With PBE, we obtain for trigonal Na$_{6}$S$_{5}$O (space group P31m) (-1% biaxial strain in the (0001) plane) a calculated E$_{gap}$ of 0.93 eV.